We ran TASK on a Si vacancy near the SiO₂/4H-SiC(1-100) interface (at a depth of 2.1 Å in the 4H-SiC from interface 2, site bound to 4 C) (remark: one site in one model; shallow levels aren't counted; the defect moves or rebonds away from this site; includes a wider rearrangement of the stack) and found that its stable charge with the Fermi level at the VBM of 4H-SiC is 2 e and its stable charge with the Fermi level at the CBM of 4H-SiC is -3 e.